Ca2CoCuN2 [Pmmm], Ir substituting for Co, 1 in 4 | HSE06 hybrid DFT | computed largest E<sub>g</sub> near the Fermi energy: 1.005 eV | computed HOMO-LUMO gap: 1.005 eV | cell spin magnetic moment: 0.000 μB | max. atomic spin moment m<sub>s</sub>: 1.764 μB
Sb2Bi2Se3Te3 [Cm] | HSE06+D3 | cell volume per atom: 30.6 Å3/atom
Ta2WTiC4 [I-4m2], (100) surface, 6.6 Å film | r2SCAN+SOC | work function Φ: 3.57 eV
MgNbPt<sub>2</sub> [P4/mmm], neutral Nb antisite on the Mg site, 32-atom cell | HSE06 hybrid DFT | near-Fermi-level density of states (DOS, window half-width ≈ 0.4 eV): 0.414 states/eV per atom
A15 V<sub>3</sub>Ir, Pb substitutional on vanadium, 1 in 24 | DFT (PBEsol) | energy of substitution: 2.75 eV
Co7Ge3Si [P3m1] | EV93 | near-Fermi-level density of states (DOS, window half-width ≈ 0.4 eV): 1.093 states/eV per atom | spin polarization P close to the Fermi level: -35.16 % | max. atomic spin moment m<sub>s</sub>: 1.173 μB
BaZnP, (010) thin film, about 12 Å thick (on the ordered crystal's own axes), with Cd for the outermost Zn | HSEsol | electron affinity: 2.63 eV
In<sub>2</sub>MnTeO<sub>8</sub> [Cmmm], (100) slab, 9.9 Å film | HSE06 hybrid DFT (remark: doubtful: the k-points may have missed a band edge, or a crossing of bands) | electron affinity: 6.90 eV